compound & space group & functional & current spin polarization along the optimal direction [%] & maximal altermagnetic spin-splitting energy [eV] & avg. altermagnetic splitting ΔE_avg [eV] & stabilization energy of the best altermagnetic state over the best non-altermagnetic state [meV per magnetic atom] \\
\hline
Mn2TmCaC2 & P-4m2, no. 115 & DFT-r2SCAN & 54 & 1.87 & 0.654 & 79.2 \\